Relaxed structures from a DFT study of Mg on Pd's site at the 1/2⟨110⟩ edge dislocation in Pd (Fm-3m)

They can include metastable forms and reference structures, such as a clean host or a free molecule. Learned potentials proposed many of the starting structures, and made any amorphous part.

The defect in the dipole's cell (MgPd743), relaxed in PBEsol with the first 502 atoms held:
744
Lattice="42.7653 0 0 0.0709 26.8455 2.3746 0 0 9.4982" pbc="T T T"
Pd 19.952 1.072 0.744
Pd 17.099 1.223 0.717
Pd 2.759 1.301 0.702
Pd 5.615 1.403 0.681
Pd 8.49 1.445 0.675
Pd 11.375 1.429 0.677
Pd 14.242 1.353 0.69
Pd 17.703 7.836 0.699
Pd 22.799 0.926 0.769
Pd 15.075 7.994 0.783
Pd 4.701 8.055 0.832
Pd 12.482 8.064 0.921
Pd 9.889 8.043 1.013
Pd 7.291 8.064 0.969
Pd 15.761 3.484 1.424
Pd 4.111 3.552 1.403
Pd 7.01 3.616 1.367
Pd 9.948 3.619 1.358
Pd 12.875 3.589 1.381
Pd 21.464 3.19 1.493
Pd 18.623 3.336 1.463
Pd 21.853 9.876 1.502
Pd 19.187 10.027 1.525
Pd 24.655 16.544 1.531
Pd 27.312 16.476 1.466
Pd 16.535 10.191 1.566
Pd 3.267 10.27 1.586
Pd 5.924 10.349 1.65
Pd 13.882 10.313 1.624
Pd 22.004 16.691 1.582
Pd 40.577 16.795 1.613
Pd 0.483 16.94 1.633
Pd 19.348 16.853 1.617
Pd 16.674 16.993 1.633
Pd 3.171 17.056 1.639
Pd 5.872 17.128 1.643
Pd 11.281 17.143 1.644
Pd 13.982 17.092 1.639
Pd 8.577 17.154 1.645
Pd 11.226 10.348 1.686
Pd 8.577 10.352 1.699
Pd 8.475 5.786 1.98
Pd 11.438 5.781 2
Pd 14.426 5.729 2.107
Pd 5.493 5.775 2.059
Pd 28.671 18.769 2.139
Pd 31.27 18.771 2.126
Pd 20.17 5.457 2.229
Pd 17.334 5.599 2.187
Pd 2.546 5.68 2.16
Pd 33.861 18.747 2.239
Pd 22.97 5.331 2.259
Pd 23.247 12.076 2.317
Pd 20.579 12.222 2.337
Pd 26.081 18.765 2.265
Pd 4.317 26.004 2.342
Pd 12.827 26.043 2.337
Pd 7.152 26.075 2.332
Pd 9.99 26.089 2.332
Pd 17.918 12.384 2.362
Pd 1.894 12.47 2.375
Pd 15.253 12.525 2.39
Pd 4.564 12.58 2.404
Pd 7.238 12.622 2.434
Pd 9.909 12.623 2.443
Pd 12.581 12.602 2.422
Pd 36.459 18.837 2.372
Pd 23.479 18.884 2.389
Pd 20.831 19.043 2.447
Pd 39.099 18.989 2.442
Pd 4.473 19.346 2.444
Pd 15.414 19.299 2.449
Pd 7.209 19.397 2.438
Pd 9.945 19.406 2.438
Pd 12.681 19.374 2.441
Pd 27.077 25.413 2.45
Pd 24.215 25.512 2.43
Pd 21.361 25.654 2.402
Pd 41.402 25.748 2.385
Pd 18.509 25.806 2.376
Pd 1.48 25.888 2.362
Pd 15.665 25.943 2.352
Pd 41.786 19.131 2.461
Pd 18.136 19.185 2.457
Pd 1.74 19.254 2.455
Pd 9.933 1.444 3.05
Pd 21.734 7.62 3.048
Pd 21.376 0.997 3.132
Pd 18.526 1.148 3.105
Pd 1.333 1.235 3.09
Pd 15.671 1.293 3.078
Pd 4.186 1.359 3.065
Pd 7.05 1.432 3.051
Pd 12.811 1.399 3.056
Pd 19.036 7.759 3.056
Pd 16.382 7.917 3.107
Pd 3.401 8 3.143
Pd 24.613 14.282 3.111
Pd 21.947 14.417 3.14
Pd 24.219 0.863 3.154
Pd 13.777 8.047 3.224
Pd 19.286 14.579 3.166
Pd 0.533 14.671 3.181
Pd 16.62 14.729 3.186
Pd 3.207 14.797 3.197
Pd 13.942 14.833 3.203
Pd 5.89 14.87 3.212
Pd 8.575 14.893 3.223
Pd 11.259 14.882 3.219
Pd 3.027 21.535 3.233
Pd 16.91 21.475 3.249
Pd 5.805 21.612 3.218
Pd 8.577 21.646 3.212
Pd 11.348 21.633 3.215
Pd 14.124 21.575 3.226
Pd 5.997 8.076 3.279
Pd 22.554 21.204 3.323
Pd 37.345 21.156 3.336
Pd 19.713 21.346 3.279
Pd 40.196 21.293 3.289
Pd 0.238 21.423 3.258
Pd 8.589 8.047 3.383
Pd 11.187 8.053 3.356
Pd 25.473 21.079 3.41
Pd 34.409 21.052 3.43
Pd 28.462 21.038 3.511
Pd 31.424 21.034 3.52
Pd 8.476 3.621 3.733
Pd 11.417 3.611 3.74
Pd 17.194 3.412 3.819
Pd 2.674 3.493 3.799
Pd 14.322 3.546 3.776
Pd 5.555 3.595 3.758
Pd 22.878 3.124 3.88
Pd 20.046 3.261 3.853
Pd 23.193 9.812 3.871
Pd 20.518 9.949 3.886
Pd 17.86 10.109 3.918
Pd 1.941 10.2 3.935
Pd 25.983 16.498 3.874
Pd 23.329 16.611 3.933
Pd 4.595 10.321 3.991
Pd 12.553 10.34 4.032
Pd 15.209 10.262 3.968
Pd 20.678 16.774 3.976
Pd 18.014 16.927 4.001
Pd 41.91 16.87 4
Pd 1.825 17.003 4.012
Pd 15.33 17.049 4.011
Pd 4.52 17.098 4.015
Pd 7.224 17.146 4.019
Pd 12.632 17.124 4.016
Pd 9.929 17.153 4.02
Pd 21.264 23.466 4.046
Pd 18.42 23.614 4.015
Pd 41.49 23.557 4.024
Pd 1.553 23.69 3.998
Pd 15.594 23.741 3.99
Pd 4.367 23.796 3.978
Pd 12.782 23.831 3.973
Pd 7.174 23.86 3.968
Pd 9.977 23.872 3.967
Pd 9.901 10.349 4.076
Pd 7.252 10.355 4.055
Pd 27.017 23.224 4.127
Pd 29.948 23.201 4.147
Pd 32.884 23.208 4.133
Pd 24.128 23.321 4.086
Pd 35.778 23.281 4.095
Pd 38.644 23.414 4.054
Pd 6.989 5.788 4.382
Pd 9.954 5.783 4.352
Pd 12.933 5.767 4.423
Pd 4.006 5.738 4.491
Pd 15.892 5.67 4.529
Pd 29.97 18.778 4.488
Pd 32.567 18.753 4.546
Pd 21.572 5.391 4.62
Pd 18.758 5.527 4.585
Pd 27.376 18.756 4.569
Pd 21.912 12.145 4.7
Pd 19.249 12.303 4.723
Pd 24.784 18.811 4.709
Pd 35.158 18.776 4.685
Pd 42.824 25.82 4.747
Pd 17.086 25.878 4.738
Pd 2.899 25.951 4.726
Pd 5.735 26.046 4.71
Pd 14.246 25.999 4.718
Pd 8.571 26.089 4.706
Pd 11.409 26.073 4.708
Pd 3.228 12.533 4.763
Pd 16.587 12.46 4.75
Pd 5.901 12.609 4.794
Pd 8.574 12.625 4.817
Pd 11.244 12.617 4.81
Pd 13.917 12.572 4.78
Pd 37.772 18.913 4.79
Pd 22.162 18.965 4.8
Pd 19.489 19.117 4.83
Pd 40.437 19.062 4.831
Pd 0.378 19.195 4.834
Pd 16.778 19.246 4.829
Pd 3.105 19.305 4.824
Pd 14.048 19.342 4.819
Pd 5.841 19.377 4.815
Pd 8.577 19.406 4.812
Pd 11.313 19.395 4.813
Pd 25.645 25.455 4.817
Pd 22.787 25.58 4.791
Pd 19.934 25.73 4.764
Pd 5.615 1.403 5.43
Pd 8.49 1.445 5.424
Pd 11.375 1.429 5.426
Pd 14.242 1.353 5.44
Pd 20.381 7.686 5.423
Pd 17.703 7.836 5.448
Pd 22.799 0.926 5.518
Pd 19.952 1.072 5.493
Pd 17.099 1.223 5.466
Pd 2.759 1.301 5.452
Pd 15.075 7.994 5.532
Pd 23.279 14.343 5.501
Pd 20.617 14.498 5.528
Pd 4.701 8.055 5.581
Pd 1.869 14.739 5.564
Pd 17.954 14.658 5.551
Pd 4.548 14.841 5.579
Pd 15.282 14.788 5.569
Pd 7.233 14.886 5.593
Pd 9.917 14.891 5.597
Pd 12.601 14.864 5.586
Pd 18.308 21.413 5.638
Pd 41.603 21.359 5.647
Pd 1.634 21.482 5.619
Pd 15.515 21.529 5.611
Pd 4.417 21.579 5.599
Pd 7.191 21.635 5.588
Pd 9.963 21.645 5.587
Pd 12.735 21.609 5.594
Pd 7.291 8.064 5.718
Pd 12.482 8.064 5.67
Pd 24 21.135 5.733
Pd 35.89 21.095 5.75
Pd 38.778 21.224 5.683
Pd 21.126 21.276 5.673
Pd 9.889 8.043 5.763
Pd 26.969 21.048 5.843
Pd 29.944 21.037 5.902
Pd 32.912 21.034 5.86
Pd 7.01 3.616 6.116
Pd 9.948 3.619 6.107
Pd 12.875 3.589 6.13
Pd 21.464 3.19 6.242
Pd 18.623 3.336 6.212
Pd 15.761 3.484 6.173
Pd 4.111 3.552 6.153
Pd 27.312 16.476 6.215
Pd 21.853 9.876 6.251
Pd 19.187 10.027 6.274
Pd 16.535 10.191 6.316
Pd 3.267 10.27 6.336
Pd 24.655 16.544 6.28
Pd 22.004 16.691 6.331
Pd 5.771 23.834 6.346
Pd 8.575 23.873 6.341
Pd 11.379 23.858 6.343
Pd 5.924 10.349 6.399
Pd 11.226 10.348 6.435
Pd 13.882 10.313 6.373
Pd 8.577 10.352 6.448
Pd 40.577 16.795 6.362
Pd 0.483 16.94 6.382
Pd 19.348 16.853 6.366
Pd 16.674 16.993 6.382
Pd 3.171 17.056 6.388
Pd 5.872 17.128 6.392
Pd 11.281 17.143 6.393
Pd 13.982 17.092 6.388
Pd 8.577 17.154 6.395
Pd 37.213 23.344 6.448
Pd 22.693 23.391 6.439
Pd 19.839 23.541 6.404
Pd 40.069 23.486 6.413
Pd 0.141 23.626 6.385
Pd 2.961 23.748 6.362
Pd 17.005 23.681 6.376
Pd 14.187 23.792 6.355
Pd 28.478 23.206 6.516
Pd 31.42 23.2 6.519
Pd 34.336 23.234 6.49
Pd 25.568 23.262 6.482
Pd 8.475 5.786 6.729
Pd 11.438 5.781 6.749
Pd 5.493 5.775 6.808
Pd 17.334 5.599 6.937
Pd 2.546 5.68 6.909
Pd 14.426 5.729 6.856
Pd 28.671 18.769 6.888
Pd 31.27 18.771 6.875
Pd 22.97 5.331 7.008
Pd 20.17 5.457 6.978
Pd 33.861 18.747 6.988
Pd 26.081 18.765 7.015
Pd 23.247 12.076 7.066
Pd 20.579 12.222 7.086
Pd 17.918 12.384 7.111
Pd 1.894 12.47 7.124
Pd 15.253 12.525 7.139
Pd 36.459 18.837 7.121
Pd 23.479 18.884 7.138
Pd 41.402 25.748 7.134
Pd 18.509 25.806 7.125
Pd 1.48 25.888 7.111
Pd 15.665 25.943 7.102
Pd 4.317 26.004 7.091
Pd 12.827 26.043 7.086
Pd 7.152 26.075 7.082
Pd 9.99 26.089 7.081
Pd 4.564 12.58 7.153
Pd 7.238 12.622 7.183
Pd 9.909 12.623 7.192
Pd 12.581 12.602 7.171
Pd 20.831 19.043 7.196
Pd 39.099 18.989 7.191
Pd 41.786 19.131 7.21
Pd 18.136 19.185 7.206
Pd 1.74 19.254 7.204
Pd 4.473 19.346 7.193
Pd 15.414 19.299 7.198
Pd 7.209 19.397 7.187
Pd 9.945 19.406 7.187
Pd 12.681 19.374 7.19
Pd 27.077 25.413 7.199
Pd 24.215 25.512 7.179
Pd 21.361 25.654 7.152
Pd 1.333 1.235 7.839
Pd 15.671 1.293 7.827
Pd 4.186 1.359 7.814
Pd 7.05 1.432 7.799
Pd 9.933 1.444 7.799
Pd 12.811 1.399 7.805
Pd 21.734 7.62 7.797
Pd 19.036 7.759 7.804
Pd 24.219 0.863 7.903
Pd 21.376 0.997 7.88
Pd 18.526 1.148 7.854
Pd 16.382 7.917 7.856
Pd 3.401 8 7.892
Pd 24.613 14.282 7.861
Pd 21.947 14.417 7.889
Pd 19.286 14.579 7.915
Pd 0.533 14.671 7.93
Pd 16.62 14.729 7.935
Pd 3.207 14.797 7.946
Pd 13.777 8.047 7.973
Pd 5.997 8.076 8.028
Pd 13.942 14.833 7.953
Pd 5.89 14.87 7.961
Pd 8.575 14.893 7.972
Pd 11.259 14.883 7.968
Pd 19.713 21.346 8.029
Pd 40.196 21.293 8.038
Pd 0.238 21.423 8.007
Pd 3.027 21.535 7.982
Pd 16.91 21.475 7.998
Pd 5.805 21.612 7.967
Pd 8.577 21.646 7.961
Pd 11.348 21.633 7.964
Pd 14.124 21.575 7.975
Pd 8.589 8.047 8.132
Pd 11.187 8.053 8.105
Pd 22.554 21.204 8.073
Pd 37.345 21.156 8.085
Pd 25.473 21.079 8.159
Pd 34.409 21.052 8.179
Pd 28.462 21.038 8.261
Pd 31.423 21.034 8.269
Pd 2.674 3.493 8.548
Pd 14.322 3.546 8.525
Pd 5.555 3.595 8.507
Pd 8.476 3.621 8.482
Pd 11.417 3.611 8.489
Pd 22.878 3.124 8.629
Pd 20.046 3.261 8.602
Pd 17.194 3.412 8.568
Pd 23.193 9.812 8.62
Pd 20.518 9.949 8.635
Pd 25.983 16.498 8.622
Pd 17.86 10.109 8.667
Pd 1.941 10.2 8.684
Pd 4.595 10.321 8.74
Pd 15.209 10.262 8.717
Pd 23.329 16.611 8.682
Pd 20.678 16.774 8.725
Pd 18.014 16.927 8.75
Pd 41.91 16.87 8.749
Pd 1.553 23.69 8.748
Pd 15.594 23.741 8.739
Pd 4.367 23.796 8.727
Pd 12.782 23.831 8.722
Pd 7.174 23.86 8.717
Pd 9.977 23.872 8.716
Pd 9.901 10.349 8.825
Pd 12.553 10.34 8.781
Pd 7.252 10.355 8.804
Pd 1.825 17.003 8.761
Pd 15.33 17.049 8.76
Pd 4.52 17.098 8.764
Pd 7.224 17.146 8.768
Pd 12.632 17.124 8.765
Pd 9.929 17.153 8.769
Pd 24.128 23.321 8.835
Pd 35.778 23.281 8.844
Pd 38.644 23.414 8.804
Pd 21.264 23.466 8.795
Pd 18.42 23.614 8.764
Pd 41.49 23.557 8.773
Pd 27.017 23.224 8.877
Pd 29.948 23.201 8.896
Pd 32.884 23.208 8.882
Pd 6.989 5.788 9.131
Pd 9.954 5.783 9.101
Pd 4.006 5.738 9.24
Pd 12.933 5.767 9.172
Pd 29.97 18.778 9.237
Pd 18.758 5.527 9.334
Pd 15.892 5.67 9.278
Pd 27.376 18.756 9.318
Pd 32.567 18.753 9.295
Pd 21.572 5.391 9.368
Pd 21.912 12.145 9.449
Pd 35.158 18.776 9.434
Pd 19.249 12.303 9.472
Pd 3.228 12.533 9.512
Pd 16.587 12.46 9.499
Pd 5.901 12.609 9.543
Pd 13.917 12.572 9.529
Pd 24.784 18.811 9.458
Pd 37.772 18.913 9.539
Pd 22.162 18.965 9.549
Pd 22.787 25.58 9.54
Pd 19.934 25.73 9.513
Pd 42.824 25.82 9.496
Pd 17.086 25.878 9.487
Pd 2.899 25.951 9.474
Pd 5.735 26.046 9.459
Pd 14.246 25.999 9.467
Pd 8.571 26.089 9.455
Pd 11.409 26.073 9.457
Pd 8.574 12.625 9.566
Pd 11.244 12.617 9.559
Pd 19.489 19.117 9.579
Pd 40.437 19.062 9.58
Pd 0.378 19.195 9.583
Pd 16.778 19.246 9.578
Pd 3.105 19.305 9.573
Pd 14.048 19.342 9.568
Pd 5.841 19.377 9.564
Pd 8.577 19.406 9.561
Pd 11.313 19.395 9.562
Pd 25.645 25.455 9.565
Pd 20.381 7.686 10.172
Pd 23.279 14.343 10.25
Pd 20.617 14.498 10.277
Pd 1.869 14.739 10.313
Pd 17.954 14.658 10.3
Pd 4.548 14.841 10.328
Pd 15.282 14.788 10.318
Pd 7.233 14.886 10.342
Pd 9.917 14.891 10.346
Pd 12.601 14.864 10.335
Pd 4.417 21.579 10.348
Pd 7.191 21.635 10.337
Pd 9.963 21.645 10.336
Pd 12.735 21.609 10.343
Pd 38.778 21.224 10.432
Pd 21.126 21.276 10.422
Pd 18.308 21.413 10.386
Pd 41.603 21.359 10.396
Pd 1.634 21.482 10.368
Pd 15.515 21.529 10.36
Pd 24 21.135 10.482
Pd 35.89 21.095 10.499
Pd 26.969 21.048 10.592
Pd 32.912 21.034 10.609
Pd 29.944 21.037 10.651
Pd 0.141 23.626 11.134
Pd 2.961 23.748 11.111
Pd 17.005 23.681 11.125
Pd 5.771 23.834 11.095
Pd 14.187 23.792 11.104
Pd 8.575 23.873 11.09
Pd 11.379 23.858 11.092
Pd 34.336 23.234 11.239
Pd 25.568 23.262 11.231
Pd 37.213 23.344 11.197
Pd 22.693 23.391 11.188
Pd 19.839 23.541 11.153
Pd 40.069 23.486 11.162
Pd 28.478 23.206 11.265
Pd 31.42 23.2 11.267
Pd 42.674 1.164 0.728
Pd 28.558 7.421 0.691
Pd 31.285 7.415 0.692
Pd 34.034 7.449 0.689
Pd 25.825 7.469 0.686
Pd 36.78 7.527 0.68
Pd 23.094 7.56 0.677
Pd 2.091 7.926 0.721
Pd 28.475 0.742 0.796
Pd 31.313 0.732 0.799
Pd 25.638 0.809 0.788
Pd 34.15 0.779 0.798
Pd 36.986 0.883 0.777
Pd 39.828 1.018 0.752
Pd 1.243 3.424 1.444
Pd 29.904 2.946 1.537
Pd 27.1 2.982 1.532
Pd 32.707 2.965 1.538
Pd 35.515 3.034 1.527
Pd 24.289 3.066 1.517
Pd 38.332 3.144 1.502
Pd 41.16 3.28 1.476
Pd 27.238 9.69 1.487
Pd 29.941 9.665 1.484
Pd 32.646 9.676 1.487
Pd 35.35 9.728 1.491
Pd 24.539 9.759 1.493
Pd 38.044 9.831 1.493
Pd 40.721 9.967 1.506
Pd 0.615 10.121 1.538
Pd 35.27 16.51 1.518
Pd 37.923 16.638 1.573
Pd 39.639 5.413 2.246
Pd 42.452 5.544 2.211
Pd 25.755 5.236 2.28
Pd 28.532 5.184 2.293
Pd 31.304 5.177 2.295
Pd 34.073 5.218 2.287
Pd 36.85 5.297 2.272
Pd 28.61 11.933 2.285
Pd 31.294 11.928 2.281
Pd 25.926 11.977 2.3
Pd 33.978 11.964 2.286
Pd 36.659 12.034 2.307
Pd 39.332 12.165 2.325
Pd 41.996 12.319 2.348
Pd 35.701 25.473 2.437
Pd 38.554 25.602 2.41
Pd 29.957 25.374 2.454
Pd 32.839 25.393 2.453
Pd 40.852 7.705 3.043
Pd 38.41 0.943 3.138
Pd 41.251 1.09 3.115
Pd 27.191 7.44 3.064
Pd 29.929 7.414 3.072
Pd 32.667 7.427 3.069
Pd 24.457 7.509 3.056
Pd 35.4 7.481 3.064
Pd 38.133 7.58 3.054
Pd 0.769 7.849 3.065
Pd 27.286 14.212 3.079
Pd 29.958 14.195 3.06
Pd 32.628 14.201 3.071
Pd 35.303 14.249 3.102
Pd 37.971 14.365 3.131
Pd 29.891 0.725 3.171
Pd 32.732 0.748 3.173
Pd 27.056 0.768 3.168
Pd 35.568 0.825 3.162
Pd 40.634 14.518 3.158
Pd 42.582 3.352 3.836
Pd 28.639 16.47 3.813
Pd 31.287 16.467 3.806
Pd 31.299 2.939 3.91
Pd 25.695 3.018 3.901
Pd 28.502 2.957 3.911
Pd 34.11 2.995 3.905
Pd 36.93 3.074 3.886
Pd 39.744 3.21 3.865
Pd 25.886 9.719 3.865
Pd 28.588 9.673 3.861
Pd 31.296 9.664 3.86
Pd 33.998 9.694 3.863
Pd 36.696 9.771 3.867
Pd 39.386 9.896 3.873
Pd 42.054 10.043 3.894
Pd 33.941 16.476 3.859
Pd 36.597 16.565 3.922
Pd 39.249 16.716 3.969
Pd 24.362 5.278 4.645
Pd 38.243 5.352 4.635
Pd 41.045 5.476 4.603
Pd 1.11 5.612 4.563
Pd 27.142 5.203 4.661
Pd 29.919 5.175 4.67
Pd 32.69 5.191 4.666
Pd 35.46 5.25 4.654
Pd 29.951 11.927 4.656
Pd 32.635 11.933 4.66
Pd 24.585 12.019 4.683
Pd 27.267 11.95 4.666
Pd 35.32 11.984 4.674
Pd 37.997 12.095 4.69
Pd 40.665 12.242 4.71
Pd 0.562 12.397 4.736
Pd 28.514 25.385 4.827
Pd 31.4 25.375 4.829
Pd 34.272 25.425 4.822
Pd 37.128 25.533 4.798
Pd 39.98 25.673 4.771
Pd 28.549 7.421 5.44
Pd 31.301 7.415 5.441
Mg 34.033 7.449 5.438
Pd 25.819 7.469 5.435
Pd 36.764 7.524 5.43
Pd 23.094 7.56 5.426
Pd 39.506 7.64 5.418
Pd 42.202 7.775 5.423
Pd 28.622 14.201 5.441
Pd 31.292 14.196 5.436
Pd 28.476 0.742 5.546
Pd 31.313 0.731 5.548
Pd 25.639 0.809 5.537
Pd 34.15 0.785 5.543
Pd 36.986 0.882 5.527
Pd 39.827 1.017 5.502
Pd 42.673 1.164 5.478
Pd 2.092 7.926 5.47
Pd 25.949 14.238 5.47
Pd 33.965 14.213 5.46
Pd 36.638 14.3 5.491
Pd 39.303 14.44 5.519
Pd 41.965 14.596 5.545
Pd 41.16 3.28 6.225
Pd 1.243 3.424 6.194
Pd 27.236 9.691 6.237
Pd 29.943 9.665 6.231
Pd 32.647 9.675 6.233
Pd 35.347 9.726 6.236
Pd 24.537 9.76 6.243
Pd 38.041 9.83 6.24
Pd 29.963 16.472 6.175
Pd 32.613 16.465 6.202
Pd 29.905 2.946 6.287
Pd 27.1 2.981 6.282
Pd 32.708 2.967 6.285
Pd 35.514 3.036 6.274
Pd 24.288 3.066 6.266
Pd 38.33 3.144 6.253
Pd 40.722 9.968 6.255
Pd 0.617 10.122 6.288
Pd 35.27 16.508 6.266
Pd 37.923 16.639 6.322
Pd 25.753 5.236 7.029
Pd 28.529 5.183 7.039
Pd 31.305 5.179 7.04
Pd 34.074 5.217 7.032
Pd 36.848 5.298 7.017
Pd 39.643 5.412 6.991
Pd 42.454 5.544 6.96
Pd 28.608 11.935 7.034
Pd 31.288 11.938 7.033
Pd 25.925 11.977 7.049
Pd 33.978 11.951 7.041
Pd 36.664 12.043 7.059
Pd 39.333 12.166 7.074
Pd 41.997 12.32 7.097
Pd 29.956 25.373 7.204
Pd 32.839 25.394 7.202
Pd 35.701 25.474 7.186
Pd 38.554 25.601 7.159
Pd 27.19 7.439 7.813
Pd 29.929 7.412 7.81
Pd 32.667 7.427 7.811
Pd 24.457 7.509 7.806
Pd 35.4 7.481 7.806
Pd 38.134 7.577 7.792
Pd 40.852 7.705 7.792
Pd 0.769 7.849 7.815
Pd 27.285 14.213 7.829
Pd 29.956 14.2 7.81
Pd 32.629 14.202 7.82
Pd 35.303 14.25 7.85
Pd 29.895 0.73 7.922
Pd 32.732 0.75 7.922
Pd 27.057 0.769 7.917
Pd 35.567 0.827 7.911
Pd 38.405 0.948 7.889
Pd 41.249 1.09 7.864
Pd 37.973 14.368 7.881
Pd 40.634 14.519 7.907
Pd 25.696 3.018 8.65
Pd 36.92 3.085 8.639
Pd 39.742 3.211 8.613
Pd 42.581 3.352 8.585
Pd 25.887 9.718 8.614
Pd 28.591 9.671 8.607
Pd 31.296 9.666 8.605
Pd 33.998 9.693 8.609
Pd 36.696 9.774 8.611
Pd 39.383 9.894 8.619
Pd 42.052 10.043 8.643
Pd 28.639 16.471 8.563
Pd 31.287 16.469 8.555
Pd 33.941 16.477 8.608
Pd 31.307 2.95 8.662
Pd 28.503 2.957 8.659
Pd 34.11 2.986 8.664
Pd 36.597 16.567 8.671
Pd 39.249 16.717 8.719
Pd 1.108 5.613 9.313
Pd 27.143 5.204 9.41
Pd 29.915 5.174 9.416
Pd 32.687 5.192 9.411
Pd 24.364 5.279 9.394
Pd 35.462 5.253 9.401
Pd 38.246 5.351 9.38
Pd 41.043 5.477 9.352
Pd 27.267 11.949 9.415
Pd 29.95 11.928 9.405
Pd 32.635 11.937 9.408
Pd 24.585 12.019 9.432
Pd 35.32 11.988 9.422
Pd 37.998 12.095 9.439
Pd 40.665 12.241 9.459
Pd 0.562 12.397 9.485
Pd 37.128 25.534 9.548
Pd 39.979 25.674 9.521
Pd 28.515 25.386 9.577
Pd 31.4 25.377 9.578
Pd 34.272 25.426 9.571
Pd 39.497 7.639 10.167
Pd 42.197 7.775 10.173
Pd 25.949 14.238 10.219
Pd 28.622 14.2 10.191
Pd 31.292 14.196 10.185
Pd 33.966 14.22 10.207
Pd 36.638 14.3 10.24
Pd 39.303 14.44 10.269
Pd 41.966 14.596 10.294
Pd 29.963 16.471 10.925
Pd 32.613 16.466 10.951
